First-principles data

Formula & Symmetry & System & Method & Energy of formation [eV per atom] \\
\hline
KPd$_2$P$_2$ (potassium palladium phosphide) & No. 139 & no spin & r²SCAN & -0.50 \\
SrZrN$_2$ (strontium zirconium nitride) & No. 166 & - & GGA-PBE & -1.31 \\
MgZnSb (magnesium zinc antimonide) & No. 164 & - & HSE & -0.19 \\
Li$_2$Mn$_2$AlP$_3$ (lithium manganese aluminum phosphide) & No. 44 & - & r2SCAN+rVV10 & -0.62 \\